RbCuMnTe2 (I-4m2) by r²SCAN → magnetic moment per atom 1.00 μB/atom
Sc4MoIr3 (I4/mmm) by r²SCAN (remark: doubtful) → magnetic moment per atom 0.24 μB/atom